First-principles data

Task: estimate the PBEsol + Landauer transport result for Ti at the coherent Σ3 (112)[1-10] twin STGB of Mo (bcc) (substituting for Mo, 2.74 solute atoms per nm²) (remark: the same calculation in r2SCAN missed its lab check on pure metals' clean boundaries; the solute hardly binds there; the solute's site lies off the boundary plane; may not be converged).
Answer: specific resistance added to the clean boundary's 0.087 fΩ m², specific resistance 0.736 fΩ m², mean electron reflection probability 47.7 % and Landauer conductance per area 0.6484 ×10¹⁵ S/m²

Task: estimate the LAK + Landauer transport result for O at the (3 -4 0)/(2 -11 10) Σ75 asymmetric GB (52.2°) of fcc Ir (lowest arrangement found, 3.61 solute atoms per nm²) (remark: the same calculation in r2SCAN missed its lab check on pure metals' clean boundaries; the solute changed the boundary's structure).
Answer: specific resistance added to the clean boundary's 0.113 fΩ m², specific resistance 0.729 fΩ m², mean electron reflection probability (incident from the (3 -4 0) grain) 59.5 %, mean electron reflection probability (incident from the (2 -11 10) grain) 58.8 % and Landauer conductance per area 0.8122 ×10¹⁵ S/m²

Task: estimate the r²SCAN + Landauer transport result for Mn solute at the Cu Σ5(210)[001] STGB (fcc) (substituting for Cu, 1.17 solute atoms per nm²) (remark: this method missed its lab check on pure metals' clean boundaries; what a magnetic solute adds depends strongly on the functional; may not be converged).
Answer: specific resistance added to the clean boundary's 0.031 fΩ m², specific resistance 0.172 fΩ m², mean electron reflection probability 16.6 % and Landauer conductance per area 0.9648 ×10¹⁵ S/m²

Task: estimate the LAK + Landauer transport result for interstitial N at the Σ3 (111)[1-10] symmetric tilt grain boundary in CsCl-type RuAl (1.62 solute atoms per nm²) (remark: the same calculation in r2SCAN missed its lab check on pure metals' clean boundaries; the solute hardly binds there; the solute's site lies off the boundary plane; may not be converged).
Answer: specific resistance added to the clean boundary's -0.15 fΩ m², specific resistance 1.37 fΩ m², mean electron reflection probability 65.6 % and Landauer conductance per area 0.4772 ×10¹⁵ S/m²

Task: estimate the LAK + Landauer transport result for C at the symmetric tilt GB in hcp Ru with boundary plane (11-21) and tilt axis [1-100] (interstitial, 2.39 solute atoms per nm²) (remark: the same calculation in r2SCAN missed its lab check on pure metals' clean boundaries).
Answer: specific resistance added to the clean boundary's 0.148 fΩ m², specific resistance 0.546 fΩ m², mean electron reflection probability 46.2 % and Landauer conductance per area 0.8457 ×10¹⁵ S/m²

Task: estimate the r²SCAN + Landauer transport result for Si substituting for Ti at the (113) twin boundary in C54 TiSi2 (2.79 solute atoms per nm², with a the shortest axis and c the longest) (remark: this method missed its lab check on pure metals' clean boundaries; may not be converged).
Answer: specific resistance added to the clean boundary's 0.61 fΩ m², specific resistance 2.28 fΩ m², mean electron reflection probability 57.8 % and Landauer conductance per area 0.2533 ×10¹⁵ S/m²

Q: What does LDA + Landauer transport give for Mn at the Σ5 (210)[001] symmetric tilt grain boundary in fcc Rh (substituting for Rh, 3.1 solute atoms per nm²) (remark: the same calculation in r2SCAN missed its lab check on pure metals' clean boundaries; what a magnetic solute adds depends strongly on the functional; may not be converged)?
A: The specific resistance added to the clean boundary's is 0.094 fΩ m², the specific resistance is 0.410 fΩ m², the mean electron reflection probability is 49.1 % and the Landauer conductance per area is 1.196 ×10¹⁵ S/m².

Q: What does PBEsol + Landauer transport give for substitutional Al on the Rh site at the 52.2° Σ75 (3 -4 0)/(2 -11 10) asymmetric grain boundary in CsCl-type RhAl (lowest arrangement found, 3.01 antisite atoms per nm²) (remark: the same calculation in r2SCAN missed its lab check on pure metals' clean boundaries; includes any change in the boundary's own structure; may not be converged)?
A: The specific resistance added to the clean boundary's is -0.61 fΩ m².

Task: estimate the r²SCAN + Landauer transport result for substitutional Ti (Si site) at the (110) twin boundary of NiSi in the MnP structure (1.47 solute atoms per nm²) (remark: this method missed its lab check on pure metals' clean boundaries; may not be converged).
Answer: specific resistance added to the clean boundary's 0.3 fΩ m², specific resistance 1.47 fΩ m², mean electron reflection probability 47.1 % and Landauer conductance per area 0.3201 ×10¹⁵ S/m²

Q: What does LAK + Landauer transport give for the asymmetric 52.2° Σ75 (3 -4 0)/(2 -11 10) grain boundary of CsCl-type NiAl with interstitial carbon (site ranked 77 of 108 from the most stable by a learned potential, 0.81 solute atoms per nm²) (remark: the same calculation in r2SCAN missed its lab check on pure metals' clean boundaries; may depend on the cell's size; may not be converged)?
A: The specific resistance added to the clean boundary's is 0.147 fΩ m², the specific resistance is 0.924 fΩ m², the mean electron reflection probability (incident from the (3 -4 0) grain) is 48.5 %, the mean electron reflection probability (incident from the (2 -11 10) grain) is 49.1 % and the Landauer conductance per area is 0.5275 ×10¹⁵ S/m².

Q: What does r²SCAN + Landauer transport give for copper replacing molybdenum at a (112)[1-10] symmetrical tilt boundary in C11b MoSi2 (4.89 solute atoms per nm²) (remark: this method missed its lab check on pure metals' clean boundaries; the functionals differ widely on the added resistance; may not be converged; sensitive to the cell, as the crystal has few channels)?
A: The specific resistance added to the clean boundary's is 15.7 fΩ m², the specific resistance is 30.5 fΩ m², the mean electron reflection probability is 79.9 % and the Landauer conductance per area is 0.02618 ×10¹⁵ S/m².

Task: estimate the LAK + Landauer transport result for Sn on the Si site at the Σ11 (113)[1-10] symmetric tilt grain boundary of fluorite-structured CoSi2 (1.07 solute atoms per nm²) (remark: the same calculation in r2SCAN missed its lab check on pure metals' clean boundaries; may not be converged).
Answer: specific resistance added to the clean boundary's -0.030 fΩ m², specific resistance 2.03 fΩ m², mean electron reflection probability 61.7 % and Landauer conductance per area 0.3042 ×10¹⁵ S/m²

Task: estimate the r²SCAN + Landauer transport result for Mn_Sc substitution at the Σ5 (310)[001] STGB in Cu3Au-type Al3Sc (0.95 solute atoms per nm²) (remark: this method missed its lab check on pure metals' clean boundaries; what a magnetic solute adds depends strongly on the functional; may not be converged).
Answer: specific resistance added to the clean boundary's 0.15 fΩ m², specific resistance 1.94 fΩ m², mean electron reflection probability 52.9 % and Landauer conductance per area 0.2725 ×10¹⁵ S/m²